Within HISS, B3GaN4 (P3m1) is found to have a calculated band gap of 5.16 eV.
Within rVV10, TiSTe (P6_3mc) is found to have a density of 4.779 g/cm³, a mean distance to the nearest neighbour of 2.560 Å, a lattice constant a of 3.622 Å, a lattice constant c of 12.70 Å and a mean distance from the Ti site to its 6 nearest neighbours of 2.628 Å.
Within DFT (r2SCAN), CdSnPAs (I2_12_12_1) ((100) in-plane biaxial strain of +2%, no out-of-plane cell relaxation) is found to have a mean distance to the nearest neighbour of 2.601 Å, a shortest distance from P to its first shell of neighbours of 2.570 Å and a longest distance from P to its first shell of neighbours of 2.621 Å.
MgCdSnSe2S (Cm) was studied in hybrid DFT (HSE06), where its calculated band gap equals 0.81 eV.
Mo2WRh5 (Amm2) was studied in r²SCAN+SOC, where its energy of formation equals -0.21 eV/atom.
Within hybrid DFT (HSE06), MoPd4 (I4/m) (+3% (001) biaxial strain) is found to have a calculated band gap of 0.00 eV.
Experiment gives unstrained Co2B (I4/mcm) a saturation moment per atom of 0.507 μB (printed per 3d atom). Co2B (I4/mcm) (-0.8% (001) biaxial strain) was studied in AM05+SOC, where its net moment equals 0.64 μB/atom.
Within PET-OMAD-S (machine-learned potential), ordered Cs1.25K0.75S0.5Se0.5 (Cm) is found to have an energy of formation of -1.06 eV/atom.
YScAl2N4 (C2/m) (+1.5% (001) biaxial strain) was studied in DFT (r2SCAN), where its lattice constant a equals 10.35 Å, its lattice constant b equals 3.139 Å, its lattice constant c equals 5.410 Å, its density equals 4.686 g/cm³, its mean distance to the nearest neighbour equals 2.108 Å and its shortest distance from Al to its first shell of neighbours equals 2.030 Å.
Cs2Sb2SSe3 (P1) was studied in DFT (LDA), where its calculated band gap equals 1.56 eV.
YHBrI (P6_3mc) (uniaxial strain ε = -2% along [0001]) was studied in r²SCAN+D3(BJ), where its energy relative to the unstrained cell equals 0.975 meV/atom and its uniaxial stress, positive in tension equals -0.676 GPa.
BSi2As (I-42d) was studied in DFT (r2SCAN), where its volume equals 16.2 Å³/atom.
HfTaNbC2 (Imm2) (+2% (001) biaxial strain) was studied in r²SCAN+SOC, where its density of states within about 0.2 eV of the Fermi level equals 0.309 states/eV per atom.
ZnPtSn (F-43m) was studied in DFT (LDA) (remark: without LO-TO splitting), where its top optical phonon equals 169 cm-1.
Within DFT-PBEsol, TaNbSi (Fmmm) (remark: without LO-TO splitting) is found to have a top optical phonon of 429 cm-1.
Cs2KZrOCl5 (I4mm) was studied in evGW0@PBEsol, where its calculated band gap equals 7.00 eV.
LaCu2Si (R-3m) was studied in PBEsol+SOC, where its density of states within about 0.2 eV of the Fermi level equals 0.596 states/eV per atom.
Within PBE0-1/3, ordered Rb0.5Na0.5Mg0.25Zn0.75As (Fmm2) (remark: doubtful: it includes the strain energy of another functional's geometry) is found to have an energy of mixing from RbNaMg2As2 and RbNaZn2As2 in the P4mm structure of -2.569 meV/atom.
Within DFT-PBEsol, LaTaSi (P4/nmm) (remark: without LO-TO splitting) is found to have a top optical phonon of 325 cm-1.
Ba2Sn3O8 (C2/m) ((001) in-plane biaxial strain of +1.5%, no out-of-plane cell relaxation) was studied in DFT-PBEsol, where its lowest optical phonon at the zone centre (negative if imaginary) equals 94.09 cm⁻¹.
Within DFT (r2SCAN), Cs2NaNbSe4 (I-42m) is found to have an energy of formation of -1.29 eV/atom.
MgTa2O6 (Amm2) was studied in MACE-MPA-0 (machine-learned potential) (remark: without LO-TO splitting), where its top optical phonon equals 908 cm-1.
HgYAuGa (F-43m) was studied in PET-OMat-S (machine-learned potential), where its longitudinal speed of sound in a polycrystal equals 2.674 km/s, its transverse speed of sound in a polycrystal equals 0.804 km/s and its elastic Debye temperature equals 98.58 K.
KNbS2 (P6_3/mmc) was studied in PET-OMat-S+D3(BJ) (machine-learned potential), where its mean lattice thermal conductivity at 300 K equals 13.84 W/(m K), its lattice thermal conductivity across the c axis at 300 K equals 17.44 W/(m K), its lattice thermal conductivity along the c axis at 300 K equals 6.638 W/(m K) and its mean lattice thermal conductivity at 300 K with a single isotope of each element equals 14.19 W/(m K).
SrCoZn6 (P4/mmm) was studied in hybrid DFT (HSE06), where its calculated band gap equals 0.00 eV.
PbCd3Se4 (Cm) was studied in WC (remark: doubtful: it includes the strain energy of another functional's geometry), where its energy of formation equals -0.46 eV/atom.
Within DFT (r2SCAN), MnHfSb2 (P-3m1) is found to have a net moment of 1.06 μB/atom.
In4AsBi3 (P-43m) (constrained to the Ga4AsBi3 lattice) was studied in DFT (r2SCAN), where its mean distance to the nearest neighbour equals 2.607 Å and its mean distance from the In site to its 4 nearest neighbours equals 2.679 Å.
Sc6InGa2S3 (C2/m) was studied in OFR2, where its volume equals 19.4 Å³/atom.
ordered Mg0.25Zn0.75S0.75Te0.25 (P3m1) was studied in DFT-PBEsol, where its shear modulus (Hill average) equals 23.03 GPa, its Young's modulus (Hill average) equals 61.47 GPa, its elastic constant C11 equals 94.69 GPa, its elastic constant C12 equals 46.46 GPa, its elastic constant C13 equals 37.89 GPa and its elastic constant C33 equals 125.4 GPa.
Within TM, ordered Hf0.75Zr0.25O2 (P-4m2) ((100) in-plane biaxial strain of -2.25%, no out-of-plane cell relaxation) is found to have an energy relative to the unstrained cell of 17.17 meV/atom and a mean in-plane stress, positive in tension of -11.19 GPa.
Ag2SnGeBr6 (R3) was studied in DFT-PBEsol, where its elastic constant C33 equals 28.89 GPa, its elastic constant C44 equals 5.11 GPa, its Poisson's ratio (Hill average) equals 0.406 and its longitudinal speed of sound in a polycrystal equals 2.061 km/s.